## Ti2ScSr3O9 (P-3m1), F-on-O substitution (FO) (next to 2 Ti), 1 in 18
HSE06 hybrid DFT results
DOS within ~0.4 eV of E_F: 0.225 states/eV per atom